Relaxed structures from a DFT study of S on C's site at the Si core of the 90° Shockley partial in SiC (F-43m)

They can include metastable forms and reference structures, such as a clean host or a free molecule. Learned potentials proposed many of the starting structures, and made any amorphous part.

The defect in the dipole's cell (C287SSi288, charge -2), relaxed in r2SCAN:
576
Lattice="15.0888 -15.1411 0.0158 16.9147 15.1411 -0.0209 0 0 12.3218" pbc="T T T"
Si 13.832 -9.778 0.009
C 8.438 -7.899 0.014
C 13.821 -7.885 0.006
C 15.645 -5.364 0.004
C 20.924 -5.378 0.006
Si 22.696 -4.784 0.022
Si 12.102 -4.721 0.004
Si 17.431 -4.728 0.003
C 22.753 -2.9 0.024
C 27.842 -2.92 0.008
Si 2.859 -2.193 0.01
C 2.61 -0.304 0.029
C 14.315 -0.304 0.002
Si 0.803 0.323 0.003
Si 6.018 0.388 0.004
C 16.29 2.219 -0.002
C 27.266 2.152 0.007
Si 18.088 2.847 -0.006
Si 29.039 2.826 -0.006
Si 12.832 2.9 -0.002
C 18.158 4.738 0
C 23.548 4.675 0.029
C 12.867 4.764 0.004
Si 25.346 5.318 0.003
Si 14.633 5.377 0.001
Si 19.951 5.356 0.005
C 9.338 7.242 -0.004
C 14.635 7.255 0.006
C 19.965 7.254 0.003
Si 11.103 7.85 0.019
Si 16.4 7.888 0.001
Si 21.749 7.882 0.006
C 11.079 9.713 0.048
C 16.36 9.775 -0.003
C 21.723 9.789 -0.003
Si 12.825 10.352 0.006
Si 18.122 10.407 -0.007
C 18.022 12.298 -0.014
Si 14.466 12.905 -0.017
Si 10.918 0.49 0.128
Si 23.54 2.753 0.066
Si 24.521 -2.325 0.172
C 25.057 -0.501 0.607
Si 8.816 0.498 1.156
C 26.591 -0.498 1.318
S 9.425 -2.738 1.425
C 13.05 -12.938 1.547
Si 14.809 -12.294 1.55
C 14.736 -10.406 1.548
C 20.028 -10.361 1.529
Si 16.502 -9.767 1.547
C 11.133 -7.902 1.548
C 16.488 -7.883 1.545
C 21.773 -7.879 1.536
Si 23.544 -7.292 1.549
Si 18.257 -7.245 1.543
C 12.968 -5.357 1.55
C 18.29 -5.366 1.543
C 7.514 -5.34 1.547
Si 9.349 -4.994 1.528
Si 14.781 -4.73 1.545
Si 20.063 -4.748 1.545
C 20.151 -2.866 1.54
C 14.902 -2.839 1.548
Si 16.714 -2.2 1.541
Si 11.686 -2.05 1.544
C 22.175 -0.382 1.491
C 16.951 -0.314 1.526
Si 18.771 0.316 1.497
Si 30.169 0.31 1.512
C 3.255 2.233 1.532
C 13.667 2.242 1.542
C 18.967 2.204 1.528
C 8.447 2.312 1.46
Si 20.796 2.804 1.534
Si 4.975 2.914 1.515
Si 10.205 2.945 1.524
Si 15.445 2.862 1.54
C 15.503 4.746 1.542
C 20.846 4.707 1.543
C 26.244 4.658 1.54
C 10.219 4.793 1.536
Si 6.695 5.408 1.505
Si 11.992 5.38 1.543
Si 17.283 5.372 1.541
C 17.292 7.264 1.541
Si 13.749 7.871 1.548
Si 19.073 7.89 1.541
C 13.711 9.748 1.549
C 19.038 9.79 1.536
Si 15.461 10.391 1.537
Si 20.82 10.426 1.537
C 15.366 12.279 1.525
Si 17.103 12.927 1.524
C 16.883 14.82 1.518
Si 11.132 -9.817 1.552
Si 7.531 -7.281 1.559
Si 12.931 -7.262 1.55
C 23.54 -5.445 1.559
Si 25.29 -4.839 1.626
C 3.816 -2.811 1.555
Si 21.924 -2.269 1.554
Si 26.963 -2.334 1.555
Si 5.589 -2.139 1.563
C 5.333 -0.251 1.606
C 11.805 -0.233 1.598
Si 3.47 0.349 1.562
Si 13.558 0.366 1.564
Si 26.266 2.722 1.554
Si 22.651 5.316 1.569
C 11.987 7.242 1.556
C 22.655 7.237 1.551
C 25.261 -2.997 1.716
C 24.384 2.104 1.658
Si 23.92 0.231 1.87
C 9.091 -0.273 2.899
C 29.276 -0.338 3.011
Si 21.342 0.271 3.02
Si 27.399 0.261 2.964
Si 7.576 2.953 3.009
C 7.578 4.804 3.038
C 15.711 -12.926 3.089
Si 17.458 -12.281 3.092
C 12.049 -10.43 3.091
C 17.392 -10.4 3.085
Si 13.829 -9.782 3.088
Si 19.145 -9.753 3.08
C 8.438 -7.902 3.102
C 13.821 -7.89 3.088
C 19.128 -7.884 3.082
Si 10.238 -7.272 3.097
Si 15.603 -7.253 3.086
Si 20.891 -7.269 3.079
C 15.645 -5.365 3.086
C 20.901 -5.414 3.084
C 10.27 -5.34 3.098
Si 22.666 -4.843 3.092
Si 6.634 -4.657 3.099
Si 12.094 -4.716 3.091
Si 17.43 -4.729 3.083
C 22.675 -3.019 3.09
C 27.845 -2.906 3.103
C 12.213 -2.811 3.122
C 17.543 -2.845 3.083
C 6.617 -2.673 3.099
Si 2.856 -2.197 3.089
Si 14.086 -2.182 3.104
Si 19.329 -2.218 3.079
C 2.619 -0.304 3.086
C 14.326 -0.304 3.114
C 19.553 -0.331 3.057
Si 0.816 0.324 3.07
Si 16.127 0.329 3.088
Si 10.88 0.364 3.102
C 11.019 2.246 3.062
C 16.297 2.218 3.078
C 21.661 2.156 3.097
C 27.241 2.158 3.067
C 5.819 2.355 3.065
Si 18.095 2.846 3.074
Si 29.028 2.816 3.062
Si 12.801 2.861 3.078
C 12.85 4.74 3.083
C 18.163 4.738 3.079
C 23.545 4.675 3.129
Si 25.346 5.315 3.09
Si 9.343 5.401 3.071
Si 14.624 5.366 3.082
Si 19.957 5.358 3.083
C 14.629 7.247 3.086
C 9.337 7.253 3.081
C 19.974 7.264 3.081
Si 11.107 7.847 3.102
Si 16.396 7.883 3.081
Si 21.763 7.897 3.089
C 11.088 9.698 3.129
C 16.357 9.771 3.078
C 21.755 9.824 3.079
Si 12.824 10.355 3.094
Si 18.119 10.405 3.075
C 18.02 12.296 3.065
Si 14.46 12.914 3.057
Si 8.456 -2.024 3.232
Si 6.007 0.507 3.214
Si 23.529 2.755 3.187
Si 24.355 -2.349 3.268
C 23.848 -0.516 3.732
Si 8.102 0.534 4.261
C 22.308 -0.501 4.405
C 26.734 -0.385 4.549
C 8.437 2.335 4.548
C 13.036 -12.942 4.623
Si 14.804 -12.299 4.628
C 14.732 -10.41 4.629
C 20.027 -10.36 4.627
Si 11.15 -9.794 4.635
Si 16.5 -9.77 4.626
C 11.143 -7.89 4.633
C 16.485 -7.886 4.626
C 21.775 -7.878 4.619
Si 12.936 -7.254 4.628
Si 23.545 -7.282 4.637
Si 7.543 -7.247 4.641
Si 18.254 -7.249 4.622
C 12.972 -5.356 4.626
C 18.285 -5.373 4.624
C 23.542 -5.428 4.644
C 7.545 -5.307 4.633
Si 20.058 -4.761 4.623
Si 9.361 -4.682 4.635
Si 14.779 -4.731 4.628
C 20.138 -2.889 4.622
C 3.793 -2.833 4.626
C 14.906 -2.843 4.636
C 9.402 -2.744 4.649
Si 21.906 -2.327 4.612
Si 26.957 -2.276 4.633
Si 16.715 -2.199 4.626
Si 5.549 -2.146 4.643
C 16.953 -0.315 4.625
Si 3.411 0.339 4.645
Si 13.457 0.345 4.645
Si 18.751 0.32 4.606
Si 30.148 0.308 4.571
C 3.25 2.232 4.62
C 13.645 2.225 4.62
C 18.957 2.209 4.618
Si 15.434 2.85 4.617
Si 20.779 2.822 4.622
Si 26.337 2.802 4.639
Si 4.974 2.916 4.618
Si 10.201 2.908 4.601
C 15.498 4.738 4.621
C 20.843 4.722 4.628
C 26.28 4.703 4.624
C 10.216 4.771 4.608
Si 22.649 5.336 4.65
Si 6.696 5.405 4.591
Si 11.988 5.372 4.626
Si 17.28 5.366 4.619
C 11.986 7.237 4.638
C 17.289 7.258 4.621
C 22.663 7.256 4.632
Si 13.749 7.865 4.627
Si 19.071 7.884 4.621
C 13.714 9.741 4.628
C 19.032 9.781 4.615
Si 15.461 10.393 4.617
Si 20.81 10.413 4.618
C 15.364 12.285 4.603
Si 17.104 12.928 4.602
C 16.884 14.823 4.583
Si 25.298 -4.828 4.684
C 25.276 -2.977 4.741
Si 11.312 -2.149 4.663
C 5.157 -0.281 4.679
C 11.587 -0.267 4.692
C 24.556 2.138 4.743
Si 24.987 0.258 4.955
C 7.821 -0.273 5.967
Si 8.311 -2.133 6.123
C 19.643 -0.336 6.104
C 29.358 -0.342 6.127
Si 21.515 0.262 6.051
Si 27.564 0.261 6.083
C 21.693 2.159 6.139
C 5.871 2.261 6.142
Si 7.586 2.943 6.102
C 7.577 4.796 6.126
Si 9.345 5.391 6.147
C 18.021 12.298 6.146
Si 14.465 12.905 6.144
C 15.705 -12.927 6.17
Si 17.452 -12.28 6.17
C 12.054 -10.422 6.174
C 17.392 -10.395 6.166
Si 13.832 -9.777 6.171
Si 19.143 -9.736 6.16
C 8.442 -7.886 6.18
C 13.822 -7.884 6.17
C 19.134 -7.866 6.162
Si 15.604 -7.25 6.168
Si 10.236 -7.247 6.169
Si 20.902 -7.249 6.16
C 15.645 -5.364 6.169
C 20.925 -5.378 6.166
C 10.27 -5.333 6.155
Si 22.697 -4.784 6.182
Si 6.592 -4.698 6.176
Si 12.089 -4.714 6.164
Si 17.431 -4.729 6.165
C 22.753 -2.9 6.185
C 27.842 -2.92 6.169
C 6.519 -2.801 6.167
C 12.201 -2.824 6.164
C 17.546 -2.843 6.165
Si 2.86 -2.195 6.173
Si 14.042 -2.195 6.167
Si 19.34 -2.216 6.154
C 2.608 -0.306 6.19
C 14.302 -0.312 6.165
Si 0.803 0.322 6.164
Si 16.103 0.328 6.153
Si 6.044 0.367 6.177
C 16.285 2.215 6.159
C 27.266 2.153 6.168
C 11.075 2.344 6.153
Si 18.085 2.846 6.156
Si 23.541 2.757 6.227
Si 29.04 2.827 6.157
Si 12.832 2.899 6.161
C 18.157 4.737 6.162
C 23.55 4.681 6.191
C 12.869 4.764 6.165
Si 25.349 5.329 6.167
Si 14.633 5.377 6.163
Si 19.951 5.356 6.166
C 9.338 7.244 6.157
C 14.635 7.255 6.167
C 19.966 7.255 6.164
Si 11.103 7.851 6.18
Si 16.399 7.887 6.162
Si 21.753 7.887 6.169
C 11.079 9.713 6.208
C 16.359 9.774 6.157
C 21.728 9.791 6.159
Si 12.825 10.353 6.167
Si 18.121 10.407 6.154
Si 24.521 -2.324 6.333
Si 10.92 0.497 6.298
C 25.058 -0.501 6.768
Si 8.822 0.514 7.322
C 26.591 -0.497 7.479
C 9.411 -2.739 7.61
C 8.45 2.326 7.625
C 13.05 -12.939 7.708
Si 14.81 -12.294 7.71
C 14.737 -10.406 7.709
C 20.028 -10.361 7.688
Si 11.131 -9.807 7.713
Si 16.502 -9.767 7.707
C 11.13 -7.89 7.71
C 16.489 -7.883 7.706
C 21.772 -7.877 7.697
Si 12.928 -7.253 7.711
Si 23.544 -7.291 7.71
Si 7.545 -7.237 7.721
Si 18.258 -7.245 7.703
C 12.963 -5.352 7.711
C 18.291 -5.367 7.704
C 23.54 -5.444 7.72
C 7.547 -5.3 7.709
Si 9.366 -4.674 7.675
Si 14.771 -4.728 7.707
Si 20.064 -4.749 7.706
C 20.154 -2.867 7.701
C 3.812 -2.812 7.715
C 14.884 -2.838 7.709
Si 21.925 -2.269 7.715
Si 26.963 -2.333 7.716
Si 16.701 -2.201 7.702
Si 5.597 -2.149 7.724
Si 11.347 -2.15 7.688
C 22.176 -0.381 7.652
C 16.945 -0.315 7.687
Si 3.47 0.347 7.721
Si 13.512 0.331 7.721
Si 18.767 0.315 7.658
Si 30.169 0.31 7.672
C 3.256 2.232 7.692
C 13.653 2.222 7.702
C 18.966 2.204 7.69
Si 26.267 2.727 7.715
Si 20.797 2.807 7.695
Si 4.976 2.912 7.673
Si 10.207 2.95 7.685
Si 15.434 2.851 7.701
C 15.499 4.739 7.703
C 20.85 4.712 7.704
C 26.245 4.663 7.701
C 10.22 4.797 7.697
Si 22.657 5.328 7.73
Si 6.694 5.411 7.665
Si 11.993 5.381 7.704
Si 17.28 5.369 7.702
C 11.988 7.243 7.717
C 17.29 7.261 7.702
C 22.666 7.253 7.712
Si 13.749 7.871 7.709
Si 19.072 7.889 7.702
C 13.711 9.748 7.71
C 19.037 9.788 7.697
Si 15.46 10.391 7.698
Si 20.818 10.427 7.697
C 15.364 12.279 7.685
Si 17.1 12.927 7.683
C 16.881 14.82 7.678
Si 25.29 -4.839 7.787
C 5.326 -0.256 7.769
C 11.764 -0.295 7.751
C 24.385 2.107 7.819
C 25.262 -2.997 7.877
Si 23.921 0.233 8.031
C 9.097 -0.271 9.049
Si 27.399 0.262 9.125
C 15.71 -12.926 9.249
C 12.051 -10.428 9.248
C 17.392 -10.399 9.246
Si 13.83 -9.78 9.248
Si 19.145 -9.752 9.239
C 13.822 -7.888 9.247
C 19.128 -7.883 9.242
Si 15.604 -7.252 9.245
Si 20.891 -7.268 9.24
Si 10.233 -7.235 9.246
C 15.644 -5.365 9.244
C 20.901 -5.413 9.246
C 10.256 -5.305 9.237
Si 17.43 -4.73 9.243
Si 6.641 -4.641 9.249
C 17.543 -2.846 9.238
C 6.632 -2.671 9.245
Si 2.847 -2.197 9.243
Si 14.035 -2.186 9.25
Si 19.328 -2.219 9.237
Si 8.593 -2.097 9.155
C 2.613 -0.304 9.244
C 19.552 -0.332 9.217
C 29.276 -0.339 9.172
Si 0.813 0.324 9.229
Si 16.115 0.325 9.245
Si 21.342 0.272 9.18
Si 10.879 0.354 9.25
C 11.019 2.242 9.221
C 16.292 2.214 9.239
C 27.242 2.158 9.227
C 5.817 2.361 9.224
Si 18.092 2.844 9.235
Si 29.029 2.817 9.221
Si 12.798 2.856 9.236
Si 7.574 2.963 9.167
C 12.849 4.737 9.243
C 18.162 4.737 9.24
C 7.577 4.811 9.199
Si 25.349 5.326 9.247
Si 9.343 5.403 9.232
Si 14.623 5.364 9.243
Si 19.957 5.359 9.244
C 14.628 7.245 9.246
C 9.337 7.254 9.242
C 19.975 7.265 9.241
Si 16.395 7.881 9.242
Si 21.765 7.903 9.247
C 16.355 9.77 9.238
C 21.757 9.828 9.238
Si 18.117 10.405 9.235
C 18.013 12.295 9.223
Si 14.46 12.914 9.218
Si 17.457 -12.28 9.25
C 8.441 -7.888 9.258
Si 22.667 -4.843 9.253
Si 12.078 -4.704 9.251
C 22.676 -3.018 9.251
C 27.845 -2.906 9.264
C 12.166 -2.805 9.26
C 14.31 -0.309 9.271
C 21.662 2.158 9.258
Si 23.53 2.759 9.348
C 23.548 4.681 9.289
Si 11.107 7.847 9.263
C 11.088 9.699 9.291
Si 12.824 10.355 9.255
Si 24.356 -2.349 9.429
Si 6.001 0.51 9.363
C 23.849 -0.516 9.893
Si 8.098 0.544 10.375
C 22.308 -0.501 10.566
C 26.734 -0.385 10.71
Si 30.148 0.308 10.732
C 8.435 2.338 10.701
C 16.884 14.823 10.744
C 13.036 -12.941 10.783
Si 14.803 -12.299 10.788
C 14.732 -10.41 10.789
C 20.025 -10.356 10.788
Si 11.15 -9.792 10.788
Si 16.5 -9.77 10.787
C 11.142 -7.888 10.78
C 16.486 -7.886 10.786
C 21.775 -7.877 10.781
Si 12.935 -7.253 10.785
Si 23.545 -7.281 10.798
Si 7.542 -7.247 10.797
Si 18.254 -7.249 10.783
C 12.97 -5.354 10.784
C 18.285 -5.373 10.784
C 23.542 -5.428 10.806
C 7.543 -5.306 10.793
Si 20.058 -4.761 10.783
Si 25.298 -4.828 10.845
Si 9.356 -4.678 10.777
Si 14.779 -4.73 10.785
C 20.138 -2.889 10.781
C 3.78 -2.834 10.777
C 14.905 -2.842 10.776
C 9.386 -2.73 10.763
Si 21.906 -2.326 10.772
Si 26.958 -2.276 10.794
Si 16.713 -2.199 10.776
Si 5.528 -2.146 10.758
Si 11.311 -2.142 10.811
C 5.149 -0.277 10.83
C 16.952 -0.315 10.78
Si 3.404 0.341 10.8
Si 13.459 0.345 10.803
Si 18.75 0.32 10.764
C 3.247 2.234 10.78
C 13.644 2.226 10.781
C 18.956 2.209 10.778
Si 15.434 2.85 10.779
Si 20.779 2.822 10.782
Si 26.337 2.802 10.799
Si 4.97 2.921 10.774
Si 10.2 2.906 10.756
C 15.497 4.738 10.782
C 20.843 4.722 10.788
C 26.28 4.704 10.781
C 10.216 4.77 10.768
Si 22.649 5.337 10.81
Si 6.696 5.407 10.752
Si 11.988 5.371 10.786
Si 17.28 5.366 10.78
C 11.986 7.236 10.799
C 17.288 7.258 10.781
C 22.662 7.257 10.792
Si 13.748 7.865 10.787
Si 19.07 7.884 10.781
C 13.713 9.74 10.789
C 19.03 9.78 10.775
Si 15.46 10.393 10.777
Si 20.808 10.413 10.773
C 15.364 12.285 10.764
Si 17.103 12.928 10.762
C 25.277 -2.977 10.902
C 11.591 -0.266 10.852
C 24.557 2.138 10.904
Si 24.988 0.258 11.116
Si 8.135 -2.04 12.001
C 7.791 -0.226 12.093
Si 21.514 0.261 12.211
Si 27.564 0.26 12.243
C 15.704 -12.926 12.331
Si 17.451 -12.279 12.331
C 12.054 -10.422 12.331
C 17.391 -10.395 12.328
Si 19.142 -9.735 12.322
C 19.133 -7.865 12.324
Si 10.24 -7.28 12.318
Si 15.604 -7.251 12.327
Si 20.902 -7.249 12.322
C 10.279 -5.359 12.297
Si 6.581 -4.709 12.322
C 6.476 -2.806 12.303
C 12.239 -2.824 12.308
C 17.545 -2.841 12.32
Si 14.087 -2.189 12.313
Si 19.34 -2.215 12.313
C 19.643 -0.335 12.263
C 29.359 -0.342 12.288
Si 16.115 0.333 12.311
C 21.692 2.158 12.3
C 5.863 2.27 12.3
C 11.072 2.338 12.314
Si 7.585 2.94 12.258
C 7.577 4.793 12.287
Si 9.345 5.389 12.307
